{"compound": "Ba2TaNbO6", "space_group": "Fm-3m", "method": "SevenNet-l3i5 (machine-learned potential)", "bulk elastic modulus [GPa]": 168}